Simulation summary

Si with 2×10¹³ cm⁻³ Ga at +0.38% strain | VASP (PBEsol) | dopant ionisation energy 42.0 meV | RMS radius 2.58 nm
Y2Pd2Cd in P4/mbm | BEEF-vdW | mass density 7.34 g/cm3 | Fermi-level density of states 0.83 per eV per atom
Li$_{2}$HfBr$_{6}$ in P-31m, #162 | r²SCAN+rVV10 | E$_{f}$ -1.63 eV per atom
Ag11Bi in C2/m, (001) surface | DFT (PBEsol) | E$_{vac}$ − E$_{F}$ 4.18 eV
Na$_{2}$LiBaH$_{5}$ in I4/mcm, #140 | r2SCAN meta-GGA | mass density 2.60 g/cm3 | cohesive energy E$_{c}$ 2.36 eV per atom
RbCu$_{2}$Si(0001) surface in R-3m, #166, a different cut | r²SCAN+rVV10 | surface formation energy 0.71 J/m2
TlCdGaS4 in I-4 | r²SCAN with spin-orbit coupling | valence-band-edge spin splitting calculated with r²SCAN 1 meV | Rashba parameter at the VBM (r2SCAN) 0.09 eV Å | CBM spin splitting (r2SCAN) 0.000 meV | Rashba parameter at the conduction band minimum (r2SCAN) 0.03 eV Å | ΔE$_{valley}$ (VBM, r2SCAN) 0.000 meV
BaPtP in P213, (110) surface | r2SCAN meta-GGA | surface formation energy 0.70 J/m2